Calculated properties

r²SCAN gives Cu2SiS3 (Cmc2_1) a coefficient of thermal expansion (CTE) in the a direction at 300 K of 12.1 10⁻⁶/K, a thermal expansion coefficient along the b axis at 300 K of 13.0 10⁻⁶/K and a coefficient of thermal expansion (CTE) in the c direction at 300 K of 8.7 10⁻⁶/K.